Simulation summary

Crystal  Space group  System  Theory  Mean distance to the nearest neighbour [Å]  Mean distance from the Al site to its 6 nearest neighbours [Å]
YInAl₂N₄  R3m  using the YInGa₂N₄ cell parameters  DFT (PBEsol)  2.222  2.176